{"compound": "gas-phase dissociative ionization e⁻ + Si(NEtMe)(OMe)2 → Si(NEtMe)(OMe)⁺ + OCH3 + 2 e⁻", "method": "r²SCAN-D4//ωB97X-D3(BJ)", "remark": "not checked against measurements", "thermochemical threshold at 0 K [eV]": 10.43}
{"compound": "gas-phase dissociative electron attachment e⁻ + CMe → C + CH3⁻", "method": "r²SCAN-D4//ωB97X-D3(BJ)", "remark": "not checked against measurements", "thermochemical threshold at 0 K [eV]": 3.77}
{"compound": "the gas-phase ion-pair formation e⁻ + TaO2Cl → TaO2⁺ + Cl⁻ + e⁻", "method": "r²SCAN-D4//ωB97X-D3(BJ)", "remark": "not checked against measurements", "thermochemical threshold at 0 K [eV]": 9.75}
{"compound": "gas-phase dissociative ionization e⁻ + AlH3(NHMe2) → AlH3⁺ + HNMe2 + 2 e⁻", "method": "CCSD(T)//ωB97X-D3(BJ)", "remark": "not checked against measurements", "thermochemical threshold at 0 K [eV]": 11.84}
{"compound": "gas-phase dissociative ionization e⁻ + FeCpMe(CO) → FeMe(CO) + Cp⁺ + 2 e⁻", "method": "r²SCAN-D4//ωB97X-D3(BJ)", "remark": "not checked against measurements", "thermochemical threshold at 0 K [eV]": 11.38}
{"compound": "gas-phase dissociative electron attachment e⁻ + GeCl3(dmae) → GeCl3 + dmae⁻", "system": "dmae: 2-dimethylaminoethoxo", "method": "ωB97M-V//ωB97X-D3(BJ)", "remark": "not checked against measurements", "thermochemical threshold at 0 K [eV]": 2.03}
{"compound": "gas-phase dissociative ionization e⁻ + SnCl(OEt) → Sn(OEt)⁺ + Cl + 2 e⁻", "method": "B2GP-PLYP-D3(BJ)//ωB97X-D3(BJ)", "remark": "not checked against measurements", "thermochemical threshold at 0 K [eV]": 10.44}
{"compound": "the gas-phase dissociative ionization e⁻ + GaHF2 → GaHF⁺ + F + 2 e⁻", "method": "CCSD(T)//ωB97X-D3(BJ)", "remark": "not checked against measurements", "thermochemical threshold at 0 K [eV]": 13.47}
{"compound": "gas-phase dissociative ionization e⁻ + MgCp(NHMe) → MgCp⁺ + NHMe + 2 e⁻", "method": "PBE0-D3(BJ)//ωB97X-D3(BJ)", "remark": "not checked against measurements", "thermochemical threshold at 0 K [eV]": 9.56}
{"compound": "electron-impact ion-pair formation from gas-phase Y(SH) giving Y⁺ + SH⁻", "method": "ωB97M-V//ωB97X-D3(BJ)", "remark": "not checked against measurements; a ground state's spin is unsure; spin-contaminated", "thermochemical threshold at 0 K [eV]": 7.75}
{"compound": "gas-phase dissociative ionization e⁻ + ZrPhCl3 → ZrCl3⁺ + Ph + 2 e⁻", "method": "PBE0-D3(BJ)//ωB97X-D3(BJ)", "remark": "not checked against measurements", "thermochemical threshold at 0 K [eV]": 11.18}
{"compound": "gas-phase dissociative electron attachment e⁻ + GeCl3(dmp) → GeCl3 + dmp⁻", "system": "dmp: 3-dimethylaminopropyl", "method": "r²SCAN-D4//ωB97X-D3(BJ)", "remark": "not checked against measurements", "thermochemical threshold at 0 K [eV]": 3.20}
{"compound": "gas-phase DI process e⁻ + RhCl(NH2) → 2e⁻ + RhCl⁺ + NH2", "method": "CCSD(T)//ωB97X-D3(BJ)", "remark": "not checked against measurements; a ground state's spin is unsure", "thermochemical threshold at 0 K [eV]": 11.51}
{"compound": "gas-phase dissociative electron attachment e⁻ + SnMeBr2 → SnBr2 + CH3⁻", "method": "CCSD(T)//ωB97X-D3(BJ)", "remark": "not checked against measurements", "thermochemical threshold at 0 K [eV]": 0.92}
{"compound": "the gas-phase dissociative electron attachment e⁻ + C2F5Cl → CF2Cl⁻ + CF3", "system": "parent molecule: chloropentafluoroethane", "method": "PBE0-D3(BJ)//ωB97X-D3(BJ)", "remark": "not checked against measurements", "thermochemical threshold at 0 K [eV]": 1.90}
{"compound": "gas-phase DEA channel Hf(CF3)Cl3 + e⁻ → HfCl3⁻ + CF3", "method": "ωB97M-V//ωB97X-D3(BJ)", "remark": "not checked against measurements", "thermochemical threshold at 0 K [eV]": 1.89}
{"compound": "gas-phase dissociative electron attachment e⁻ + GeH3(OMe) → GeH3⁻ + OCH3", "method": "CCSD(T)//ωB97X-D3(BJ)", "remark": "not checked against measurements", "thermochemical threshold at 0 K [eV]": 2.17}
{"compound": "Br atom elimination from C2F5Br upon gas-phase electron capture to leave the C2F5⁻ anion", "system": "parent molecule: bromopentafluoroethane", "method": "r²SCAN-D4//ωB97X-D3(BJ)", "remark": "not checked against measurements", "thermochemical threshold at 0 K [eV]": 1.20}
{"compound": "gas-phase dipolar dissociation e⁻ + FeH2(CO) → FeH2⁻ + CO⁺ + e⁻", "method": "r²SCAN-D4//ωB97X-D3(BJ)", "remark": "not checked against measurements; a ground state's spin is unsure", "thermochemical threshold at 0 K [eV]": 13.49}
{"compound": "dissociative electron ionisation of an isolated H2S molecule into SH⁺, atomic hydrogen and 2 outgoing electrons", "method": "PBE0-D3(BJ)//ωB97X-D3(BJ)", "remark": "not checked against measurements", "thermochemical threshold at 0 K [eV]": 14.11}
{"compound": "gas-phase dissociative electron attachment e⁻ + Ga(vinyl)2 → Ga(vinyl) + C2H3⁻", "method": "B2GP-PLYP-D3(BJ)//ωB97X-D3(BJ)", "remark": "not checked against measurements", "thermochemical threshold at 0 K [eV]": 1.19}
{"compound": "ion-pair production in the gas phase (e + C2H6 → C2H5⁺ + H⁻ + e)", "system": "parent molecule: ethane", "method": "B2GP-PLYP-D3(BJ)//ωB97X-D3(BJ)", "remark": "not checked against measurements", "thermochemical threshold at 0 K [eV]": 11.77}
{"compound": "gas-phase dissociative ionization e⁻ + EtCpH → EtCp⁺ + H + 2 e⁻", "system": "parent molecule: 1-ethylcyclopentadiene", "method": "ωB97M-V//ωB97X-D3(BJ)", "remark": "a ground state's spin is unsure", "thermochemical threshold at 0 K [eV]": 11.32}
{"compound": "the gas-phase ion-pair formation e⁻ + AlMe2(NHtBu) → AlMe(NHtBu)⁺ + CH3⁻ + e⁻", "method": "r²SCAN-D4//ωB97X-D3(BJ)", "remark": "not checked against measurements", "thermochemical threshold at 0 K [eV]": 9.31}
{"compound": "the gas-phase ion-pair formation e⁻ + GeMe(NH2)2 → Ge(NH2)2⁺ + CH3⁻ + e⁻", "method": "B2GP-PLYP-D3(BJ)//ωB97X-D3(BJ)", "remark": "not checked against measurements", "thermochemical threshold at 0 K [eV]": 9.68}
{"compound": "the gas-phase dissociative ionization e⁻ + CuCp(CO) → Cu(CO)⁺ + Cp + 2 e⁻", "method": "ωB97M-V//ωB97X-D3(BJ)", "remark": "not checked against measurements", "thermochemical threshold at 0 K [eV]": 10.25}
{"compound": "the gas-phase dissociative ionization e⁻ + SiH2(AsH3) → SiH2 + AsH3⁺ + 2 e⁻", "method": "r²SCAN-D4//ωB97X-D3(BJ)", "remark": "not checked against measurements", "thermochemical threshold at 0 K [eV]": 10.69}
{"compound": "dissociative electron ionisation of isolated Sn(OH) (products: Sn, OH⁺, 2 e⁻)", "method": "PBE0-D3(BJ)//ωB97X-D3(BJ)", "remark": "not checked against measurements; an atom's spin-orbit lowering may be too small", "thermochemical threshold at 0 K [eV]": 16.59}
{"compound": "gas-phase dissociative ionization e⁻ + GeH3(OiPr) → GeH3 + OiPr⁺ (rearranged) + 2 e⁻", "method": "PBE0-D3(BJ)//ωB97X-D3(BJ)", "remark": "not checked against measurements", "thermochemical threshold at 0 K [eV]": 9.21}
{"compound": "electron-impact ion-pair formation from gas-phase RuF(NH2) yielding RuF⁺ and NH2⁻", "method": "ωB97M-V//ωB97X-D3(BJ)", "remark": "not checked against measurements", "thermochemical threshold at 0 K [eV]": 10.84}
{"compound": "gas-phase dissociative ionization e⁻ + Fe(OH)(Me-amd) → Fe(Me-amd)⁺ + OH + 2 e⁻", "system": "Me-amd: N,N'-dimethylacetamidinato", "method": "PBE0-D3(BJ)//ωB97X-D3(BJ)", "remark": "not checked against measurements", "thermochemical threshold at 0 K [eV]": 10.44}
{"compound": "gas-phase dissociative electron attachment e⁻ + Rh(MeCp)(cod) → Rh(cod) + MeCp⁻", "system": "cod: 1,5-cyclooctadiene", "method": "B2GP-PLYP-D3(BJ)//ωB97X-D3(BJ)", "remark": "not checked against measurements", "thermochemical threshold at 0 K [eV]": 2.65}